| compound | space group | case | functional | remark | result |
|---|---|---|---|---|---|
| HfO<sub>2</sub> (hafnium oxide) | #29 | nitrogen incorporated on the oxygen sublattice complexed with an oxygen vacancy, charge 0, spin 1/2, on the O site with 3 Hf at a mean 2.10 Å and the O site with 4 Hf at a mean 2.18 Å, about C1 symmetry, nucleus: Hf with 5 O at 2.03 to 2.24 Å and 1 N at 2.07 Å, 3.94 Å from the atom with the most spin | PBEsol on HSE06 geometries | the electron may be partly the host's own | net spin on the atom (in its Voronoi cell) 0.133 electrons |
| alpha-silicon nitride | - | interstitial palladium | HSE06 | a lower state may be missing; this method missed its lab check on levels | zero phonon line (electron capture at charge +1) 4.04 eV; relaxation energy (electron capture at charge +1) 0.85 eV; mean phonon energy (electron capture at charge +1) 72 meV; lower bound on the Huang Rhys factor (electron capture at charge +1) 11.9; classical barrier to nonradiative capture (electron capture at charge +1) 2.96 eV; emission peak if radiative (electron capture at charge +1) 3.18 eV |
| gas-phase reaction AlMe2(nBu) → AlMe2 + nBu | - | - | PBE0-D3(BJ) | - | Al-C distance to the leaving ligand in the reactant 1.970 Å; total Wiberg-Mayer bond order to the leaving ligand 0.80; relaxed force constant of the bond that breaks 216 N/m; Bader charge on the leaving ligand in the reactant -0.76 e; electronic dissociation energy to unrelaxed fragments 369 kJ/mol |
| CH<sub>2</sub>N(a) → CH<sub>2</sub>(a) + N(a) step on the TiN(100) slab with a terminating layer of N and Ti atoms | - | - | r2SCAN+rVV10//rev-vdW-DF2 | the same calculation in rev-vdW-DF2 missed its lab check; a much lower path may exist | activation barrier from the adsorbed reactant 2.77 eV |
| gas-phase dissociation Sn(iPr) → Sn + iPr | - | - | CCSD(T)//ωB97X-D3(BJ) | not checked against measurements; an atom's spin-orbit lowering may be too small | bond dissociation energy at 0 K 1.89 eV |
| amorphous indium-zinc oxide (1:5 In:Zn) | - | O atom (bonded to 1 In and 3 Zn; 3.60 Å from the defect) at interstitial H (charge +1; as a hydroxyl; nearest metals Zn at 2.4 Å, In at 2.8 Å, Zn at 2.8 Å, Zn at 2.8 Å and In at 2.9 Å) | LAK on r2SCAN geometries | such values missed their lab check; a learned potential made the glass; includes a lasting rearrangement of the glass | quadrupole coupling C_Q of ¹⁷O -1.92 MHz |
| bilayer of WSSe (S-W-Se from the bottom) in AbA BcB stacking | - | registry given bottom first, anions in caps | optB86b-vdW | not checked against measurements | electrostatic potential step (vacuum above minus below) 1316.1 mV; interlayer shear mode of rigid layers 16.7 cm-1; interlayer breathing mode of rigid layers 27.2 cm-1 |
| amorphous In-Ga-Zn oxide (In:Ga:Zn = 1:3:2) | - | Ga atom (bonded to 4 O; 3.21 Å from the defect) at interstitial H (charge +1; as a hydroxyl; nearest metals Ga at 2.4 Å, Zn at 2.5 Å, Ga at 2.9 Å, In at 3.0 Å and In at 3.0 Å) | r2SCAN | such values missed their lab check; a learned potential made the glass | quadrupole coupling C_Q of ⁷¹Ga 9.7 MHz; field-gradient asymmetry η 0.34 |